Computed values

PBEsol run on Pr2O3 (space group P-3m1), -1% uniaxial strain along [0001] finished: mean transverse strain = 0.252 %
PBE run on ordered InP0.125As0.875 (space group R3), +0.75% uniaxial strain along [1-100] finished: mean transverse strain = -0.213 %
PBEsol run on Ag4CuAl5 (space group P-6m2), -1.5% uniaxial strain along [0001] finished: mean transverse strain = 0.449 %
PBEsol run on 4H-SiC (space group P6_3mc), -3% uniaxial strain along [0001] finished: mean transverse strain = 0.321 %
PBEsol run on HfZnO3 (space group R32), +0.75% uniaxial strain along [0001] finished: mean transverse strain = -0.200 %
PBEsol run on scheelite SrWO4 (space group I41/a), +1.2% uniaxial strain along [001] finished: mean transverse strain = -0.275 %
r2SCAN+D3(BJ) run on 1T-PtTe2, +3% uniaxial strain along [0001] finished: mean transverse strain = -0.415 %
PBEsol run on WMoO6 (space group P4cc), +0.75% uniaxial strain along [001] finished: mean transverse strain = -0.122 %
PBEsol run on ordered W0.5Mo0.5N (space group P-3m1), +1.5% uniaxial strain along [1-100] finished: mean transverse strain = -0.371 %
PBEsol run on InAlN2 (space group P3m1), +1.5% uniaxial strain along [0001] finished: mean transverse strain = -0.368 %
PBE run on C14 W2Ni3Si, -1% uniaxial strain along [0001] finished: mean transverse strain = 0.273 %
PBE+D3(BJ) run on BiSb3Te6 (space group R3m), -1.2% uniaxial strain along [1-100] finished: mean transverse strain = 0.400 %
PBEsol run on InGa5Sc2N8 (space group P-42m), -1% uniaxial strain along [001] finished: mean transverse strain = 0.396 %
PBEsol run on La2FeAlO6 (space group R-3), -4.5% uniaxial strain along [0001] finished: mean transverse strain = 1.395 %
PBEsol run on ordered Sc0.5In0.5N (space group P4/mmm), +1% uniaxial strain along [001] finished: mean transverse strain = -0.264 %
PBEsol run on V2InC (space group P6_3/mmc), +3% uniaxial strain along [1-100] finished: mean transverse strain = -0.660 %
rVV10 run on ordered W0.5Mo0.5Te2 (space group P-6m2), -1.6% uniaxial strain along [1-100] finished: mean transverse strain = 0.368 %
r2SCAN+D3(BJ) run on ordered W0.5Mo0.5S2 (space group P-6m2), +0.5% uniaxial strain along [0001] finished: mean transverse strain = -0.015 %
PBEsol run on α-B6O, +0.8% uniaxial strain along [1-100] finished: mean transverse strain = -0.124 %
PBEsol run on α-Ti (space group P63/mmc), +0.75% uniaxial strain along [0001] finished: mean transverse strain = -0.227 %
PBEsol run on La2AuAgAl6 (space group P4mm), -2% uniaxial strain along [010] finished: mean transverse strain = 0.528 %
PBEsol run on Li2TaNbO6 (space group R-3), +0.5% uniaxial strain along [11-20] finished: mean transverse strain = -0.108 %
PBEsol run on CsKHCl (space group P4mm), +1.2% uniaxial strain along [001] finished: mean transverse strain = -0.224 %
PBE+D3(BJ) run on 1T-TaS2, -1% uniaxial strain along [1-100] finished: mean transverse strain = 0.172 %